Calculated properties

free-standing 2H-MoS₂ monolayer with an adsorbed Sn atom / hybrid DFT (HSE06) (remark: such sites, shapes and spins missed their lab check) / vertical height of Sn above the outermost atomic layer of the monolayer, charge state +1: 2.18 Å / Bader charge of Sn for the defect in charge state +1: 0.81 e / N_↑ − N_↓ (q = 0): 2 μB / d(Sn–S) to the nearest neighbour at q = 0: 2.54 Å / vertical height of Sn above the outermost atomic layer of the monolayer, charge state 0: 2.54 Å / Bader charge of Sn for the defect in charge state 0: 0.35 e